Q: What does DFT (r2SCAN) give for LiMoN2 (space group R-3m, #166) (lattice parameters set to LiMoO2 values)?
A: The density of states within about 0.2 eV of the Fermi level is 0.368 states/eV per atom and the mean Fermi velocity is 4.475 10⁵ m/s.

Task: estimate the SCAN result for Pt2Mo-type VNi2.
Answer: density of states within about 0.2 eV of the Fermi level 0.813 states/eV per atom and mean Fermi velocity 3.624 10⁵ m/s

Q: What does DFT (PBEsol) give for Ti2W2NiCu3 (space group I4mm, #107)?
A: The density of states within about 0.2 eV of the Fermi level is 1.023 states/eV per atom.

Task: estimate the DFT (PBE) result for an isolated sheet of SnTiSe3Te.
Answer: density of states within about 0.2 eV of the Fermi level 0.273 states/eV per atom